the gas-phase protolysis SnCl2 + CH3CH2OH → Sn(CH3CH2O)Cl + HCl / ωB97X-D3(BJ) / r(Sn–O) for the bond formed in the first product 1.95 Å / first-product Mayer bond order for the newly created Sn–O bond 0.98 / partial atomic charge (Hirshfeld) on Sn in product 1 0.50 e / length of the newly formed H–Cl bond in the second product 1.28 Å / BO_Mayer(H–Cl) of the new bond in product 2 0.99